Simulation summary

Li4CrFe3O8 (space group P2/m), -1.6% biaxial strain parallel to (001) / PBEsol (remark: doubtful) / atomic volume: 8 Å³ per atom
Na2PbSiSe4 (space group I-42m) / r²SCAN (remark: doubtful: two programs disagree under PBEsol) / 589 nm reflectivity: 37.68 % / extinction coefficient k at 589 nm: 1.532
HgSbAs (space group R3m) / optB88-vdW (remark: doubtful: it includes the strain energy of another functional's geometry) / ΔHf: 0.0 eV atom⁻¹
CaGeBr6 (space group Fm-3m) / GW (G₀W₀@r2SCAN) / calculated minimum direct energy gap: 2.079 eV